First-principles data

compound, case, theory, remark, reactive adsorption energy from the gas (negative if exothermic) [eV]
Ta(NMe2)5 adsorbed on amorphous Al2O3 with 7.2 OH per nm², "coverage 0.45 per nm², reacted: TaC10H31N5 (with H from the surface, on O)", ωB97M-V//r2SCAN+rVV10, "not checked against measurements; one small patch, and a learned potential made the glass; the surface is metastable, as it has a lower form; other products may be lower", -2.12
HCl adsorption on clean P4_2/mnm TiO2(110), "coverage 0.87 per nm², reacted: split into Cl (on Ti) and H (on O), 1 Cl-H bond opened", r2SCAN+rVV10, not checked against measurements; depends on the slab's thickness, -1.54
trimethylsiloxy-functionalized α-cristobalite SiO2(101) (2.4 OSiMe3 and 2.4 OH per nm²) with adsorbed SiF4, "coverage 0.61 per nm², reacted: split into SiCH3F3 (with CH3 from the surface, unbound) and F (on Si), 1 Si-F bond opened", rev-vdW-DF2//r2SCAN+rVV10, not checked against measurements; one of several forms of this termination; other products may be lower, -0.93
H2S adsorbed on the clean m-ZrO2(001) surface, "coverage 0.93 per nm², reacted: split into SH (on Zr) and H (on O), 1 S-H bond opened", RPBE-D3//r2SCAN+rVV10, "not checked against measurements; the surface is metastable, as it has a lower form; other products may be lower", -1.68